Simulation summary

## Sr2AlPbBi4 (space group Pmma)
DFT (LDA) results
remark: doubtful: it includes the strain energy of another functional's geometry
formation energy: -0.41 eV per atom